With r2SCAN, we obtain for an O atom (bonded to 4 In; 3.94 Å from the defect) at interstitial H (charge -1; as H on metal; nearest metals Ga at 1.6 Å, Zn at 2.0 Å, Ga at 2.8 Å, In at 3.0 Å and Ga at 3.3 Å) in amorphous InGaZnO4 (remark: such values missed their lab check; a learned potential made the glass; usually not the lowest form at this charge; includes a lasting rearrangement of the glass) a C_Q (e²qQ/h) of ¹⁷O of -2.76 MHz and an asymmetry parameter η of the electric field gradient tensor of 0.45.
Calculations on the reaction O-H* + Ru(EtCp)2 → O-Ru(EtCp)* + EtCpH (Ru(EtCp)2 = bis(ethylcyclopentadienyl)ruthenium) at a full inhibitor layer of HCOOH (bound by HCOOH + OH* → CHO2* + H2O; 4.1 per nm²), less one molecule per cell, on amorphous SiO$_2$ surface with an OH density of 4.1 nm⁻² (1.45 nm² cell, gas at 10 Pa) with transition-state theory on HSE06-D3(BJ)//r2SCAN+rVV10 (remark: not checked against measurements; from a constrained structure, not a true saddle; one patch of a glass that a learned potential made; the slab has a lower form; with estimated vibrations) yield an Arrhenius E$_a$ of the reaction from the adsorbed state at 250 °C of 3.19 eV, a log10 of the surface reaction rate constant relative to the adsorbed state, k in s⁻¹, T = 250 °C of -19.6, a log10(k$_{rev}$/s⁻¹) at 250 °C of 7.2 and a log10 of the reactive uptake coefficient at 250 °C of -30.3.
Calculations on Ru (#225) (in tension along [100], other stresses relaxed) with r2SCAN (remark: past the first instability in r2SCAN) yield an interatomic distance for the most elongated Ru–Ru neighbor pair under 7.5% tensile strain of 2.752 Å, an interatomic distance for the most elongated Ru–Ru neighbor pair under 10% tensile strain of 2.780 Å, an interatomic distance for the most elongated Ru–Ru neighbor pair under 12.5% tensile strain of 2.810 Å, an interatomic distance for the most elongated Ru–Ru neighbor pair under 15% tensile strain of 2.841 Å, an interatomic distance for the most elongated Ru–Ru neighbor pair under 17.5% tensile strain of 2.872 Å and an interatomic distance for the most elongated Ru–Ru neighbor pair under 20% tensile strain of 2.903 Å.